DFT results

Ba₈RhP₃Br₄ (space group R3̄m, #166)
functional: r2SCAN+rVV10
basal-plane hole effective mass: 3.4 m₀
hole mass parallel to the c-axis: 5.1 m₀

PdAlCr₄S₈ (space group I4̄m2, #119)
functional: r2SCAN
basal-plane hole effective mass: 1.9 m₀
hole mass parallel to the c-axis: 3.6 m₀

RbNaSiS₃ (space group P1̄, #2)
functional: r2SCAN+rVV10
hole effective mass along a direction 20° from [101̄]: 4.2 m₀
hole effective mass at 19° from the normal to the ac plane: 7.2 m₀
hole effective mass along a direction 15° from [101]: 12 m₀

C₁₂H₇Cl₃ (space group Cc, #9)
functional: r2SCAN+rVV10
hole effective mass along a: 1.3 m₀
effective mass of holes along c*: 24 m₀

CdSb2O6 (space group P-31m)
functional: r2SCAN
basal-plane hole effective mass: 14 m₀
hole mass parallel to the c-axis: 1.9 m₀

C₄H₂OS₄ (space group P2₁/c, #14)
functional: r2SCAN+rVV10
hole band mass in a direction inclined at 17° to [100]: 3.5 m₀
hole effective mass at 17° from the c* axis: 4.5 m₀
hole effective mass along [010]: 7.5 m₀

ordered Sr₀.₅Ca₁.₅Ge (space group Pmc2₁, #26)
functional: r2SCAN
hole mass parallel to the c-axis: 0.25 m₀
hole effective mass along a: 2.0 m₀
hole effective mass along [010]: 3.5 m₀

SrTaO₂N (space group Ima2, #46)
functional: r2SCAN
hole effective mass along a: 0.24 m₀
hole effective mass along [010]: 1.3 m₀
hole mass parallel to the c-axis: 12 m₀

La₃NbO₄Se₂F₂ (space group Pnma, #62)
functional: r2SCAN
hole effective mass along [010]: 0.44 m₀
hole effective mass along a: 24 m₀
hole mass parallel to the c-axis: 31 m₀

K₃SrCd₂Cl₉ (space group P3̄m1, #164)
functional: r2SCAN+rVV10
basal-plane hole effective mass: 1.1 m₀
hole mass parallel to the c-axis: 2.2 m₀

BaAgBiS3 (space group P21/m)
functional: r2SCAN+rVV10
hole effective mass along [010]: 0.58 m₀
hole effective mass along a: 9.6 m₀

AgCuF₆ (space group R3̄, #148)
functional: r2SCAN
basal-plane hole effective mass: 1.9 m₀
hole mass parallel to the c-axis: 2.9 m₀

Li₃NbO₄ (space group Pmn2₁, #31)
functional: r2SCAN
hole mass parallel to the c-axis: 4.8 m₀
hole effective mass along a: 5.0 m₀
hole effective mass along [010]: 16 m₀

LaAuN (space group I4/mmm, #139)
functional: r2SCAN
basal-plane hole effective mass: 0.23 m₀
hole mass parallel to the c-axis: 40 m₀

C₃₀H₄₄S₄ (space group P1̄, #2)
functional: r2SCAN+rVV10
hole effective mass along a: 1.7 m₀

Rb₂Ga₂O(BO₃)₂ (space group P2₁/c, #14)
functional: r2SCAN
hole band mass in a direction inclined at 22° to [100]: 15 m₀
hole effective mass along [010]: 24 m₀
hole effective mass along a direction 4° from [101]: 25 m₀

RbTlInCl3 (space group C2/m)
functional: r2SCAN+rVV10
hole effective mass along a direction 11° from [101̄]: 0.53 m₀
hole effective mass along a direction 24° from [101]: 1.4 m₀
hole effective mass along [010]: 1.8 m₀

Mg₂In₂Te₅ (space group P3̄m1, #164)
functional: r2SCAN+rVV10
basal-plane hole effective mass: 0.79 m₀

Ba₃OS₂ (space group C2/c, #15)
functional: r2SCAN+rVV10
hole effective mass along [010]: 3.4 m₀
hole effective mass at 8° from the c* axis: 4.5 m₀
hole band mass in a direction inclined at 8° to [100]: 6.8 m₀

PbAlIO₆ (space group P312, #149)
functional: r2SCAN
basal-plane hole effective mass: 1.0 m₀
hole mass parallel to the c-axis: 0.44 m₀

La₅As₂O₁₀Cl (space group C2/m, #12)
functional: r2SCAN
hole mass 2° off the c-axis: 3.4 m₀
hole effective mass along [010]: 8.3 m₀
hole effective mass at 2° from the normal to the bc plane: 13 m₀

SiSe₂ (space group P2₁/c, #14)
functional: r2SCAN+rVV10
hole effective mass along [010]: 1.2 m₀
effective mass of holes along c*: 1.3 m₀
hole effective mass along a: 3.1 m₀

Tl4SnSe4 (space group P21/c)
functional: r2SCAN+rVV10
hole effective mass along a direction 7° from [101]: 1.1 m₀
hole effective mass along [010]: 1.2 m₀
hole band mass in a direction inclined at 25° to [100]: 1.4 m₀

Rb2MoF6 (space group P-3m1)
functional: r2SCAN+U
basal-plane hole effective mass: 14 m₀
hole mass parallel to the c-axis: 20 m₀